Computed values

Calculations on the reaction O-AlMe(OiPr)* + NH2 → O-AlMe(OCMe2)* + NH3 (hydrogen abstraction by a radical; following O-H* + AlMe2(OiPr) → O-AlMe(OiPr)* + CH4; the grafted Al is bonded to one O and one OH of the surface) on α-cristobalite SiO2(101) with a single-silanol density of 4.9 nm⁻² (1.63 nm² cell) with r2SCAN+rVV10 (remark: the saddle may be that of another motion) yield a TS bond length of the new N-H bond of 2.44 Å and a TS bond length of the scissile C-H bond of 1.12 Å.